We ran HSE12s+SOC on the (100) surface plane of MgNiIn (No. 62) (film thickness 17.0 Å) and found that its electronic density of states near the Fermi level (within about 0.2 eV) is 0.430 states/eV per atom. We ran LDA on the (110) surface plane of TiCo2Al3 (No. 123) (film thickness 6.0 Å) and found that its electron work function is 4.61 eV. We ran r2SCAN on copper substituting for titanium in Ruddlesden-Popper distrontium titanate (No. 139) (1 of 5 replaced) and found that its cell length a is 3.861 angstrom, its unit cell dimension c is 12.71 angstrom, its mean dopant-site bond length (CN = 6) is 1.963 angstrom and its volumetric strain based on volume per atom is -0.919 %. We ran r2SCAN+rVV10 on manganese gallium oxide (MnGa2O4) (No. 12) (remark: not the ground state) and found that its atomic volume is 10.7 Å³/atom. When Nb5W4 (No. 139) is calculated with r2SCAN+SOC, the electronic density of states near the Fermi level (within about 0.4 eV) is 0.775 states/eV per atom. When a (010) film of Ga3PAs2 (about 10 Å thick ({10-10} on the underlying hexagonal axes), with Sb for the outermost As) is calculated with HSEsol, the theoretical band-gap energy is 0.60 eV. When Ag2AlGaTe4 (No. 7) is calculated with PET-OMat-S (machine-learned potential), the modulus of rigidity (Hill average) is 13.02 GPa, the E_VRH is 35.01 GPa, the maximum phonon frequency at Γ (simulation cell) is 322.7 cm-1, the AgAlTe2–AgGaTe2 mixing energy (Pmn21 endmembers as reference) is -0.860 meV/atom, the Poisson's ratio ν_H in the Hill approximation is 0.344 and the longitudinal sound speed in the polycrystalline material is 3.203 km/s. When platinum substituting for copper in CoNiCuAl2 (No. 156) (1 of 6 replaced) is calculated with BLYP (remark: doubtful: it includes the strain energy of another functional's geometry), the energy of substitution is -1.03 eV.